* WReSSe3 in No. 31, nanosheet, number of layers: 1: TM (remark: doubtful: it includes the strain energy of another functional's geometry) energy of formation -0.4 eV/atom
* Sc2SbTe in No. 194: DFT-PBEsol energy of formation -1.1 eV/atom
* Sb2OS2 in No. 36: DFT-PBEsol energy of formation -0.6 eV/atom
* RuSn3Pb5 in No. 38: DFT (LDA) (remark: doubtful: it includes the strain energy of another functional's geometry) energy of formation 0.1 eV/atom
* SrPbCuO3 in C2/c: DFT-r2SCAN energy of formation -1.6 eV/atom
* Li2CdSiS4 in I-4: r2SCAN+D4 energy of formation -1.2 eV/atom
* Mn3B2 in No. 127: AM05 (remark: doubtful: it includes the strain energy of another functional's geometry) energy of formation -0.5 eV/atom
* CoTeS in No. 156: r2SCAN+rVV10 energy of formation -0.3 eV/atom
* AgCu2Al4 in No. 107: DFT-HSE06 (remark: doubtful: it includes the strain energy of another functional's geometry) energy of formation 0.0 eV/atom
* InGaAlN2P in No. 5: DFT-HSE06 (remark: doubtful: it includes the strain energy of another functional's geometry) energy of formation -0.4 eV/atom
* La2Pd6SnGe in C2/m: DFT-PBEsol energy of formation -0.7 eV/atom
* YPt2GaSi in No. 129: PET-OMAD-S (machine-learned potential) energy of formation -1.1 eV/atom